Computed values

* CuLiSb (F-43m): DFT-PBEsol magnetization M 0.00 μB per atom
* AsBa2 (P-3m1): DFT-r2SCAN magnetization M 0.00 μB per atom